1. NiFe(1 0 1) slab (I41/amd), 12.5-Å-thick slab: rev-vdW-DF2 (remark: doubtful: it includes the strain energy of another functional's geometry) E_surf 2.78 J/m2
2. scheelite zirconium germanate, cobalt substitutional on zirconium, 25% Co substitution: PBEsol calculated width of the largest electronic gap close to E_F 2.300 eV, calculated energy separation between the highest filled and lowest empty states 0.265 eV
3. Ag2CuSbTe4 (I-42m), (100) surface, 9.3 Å film: r2SCAN E_surf 0.38 J/m2
4. GeSi7 (P2/c), carbon substitutional on germanium, substituted fraction x = 1/4: MACE-MPA-0 (machine-learned potential) substitution energy E_sub 1.41 eV
5. TiNbAl6 (P4/mmm): MACE-MPA-0 (machine-learned potential) cell volume per atom 15.7 Å3/atom
6. Ti2Sn3S6Se4 (P3m1), neutral missing sulfur atom (site 2 of 6), 45-atom supercell: PBEsol0 (remark: doubtful) total spin moment m_s of the cell 2 Bohr magnetons
7. PdCuSn2 (P-3m1): HSE06 density of states within about 0.2 eV of the Fermi energy 0.269 states/eV per atom, Fermi-surface average of v_F 12.52 10⁵ m/s
8. Au5Zn2Ga2 (C2/m), (110) surface, 7.8 Å film: PBEsol calculated VBM–CBM gap 0.00 eV